Computed values

HSE gives Hf2N2S (space group Immm) (on the lattice of Hf2N2Se) a calculated band gap of 3.22 eV.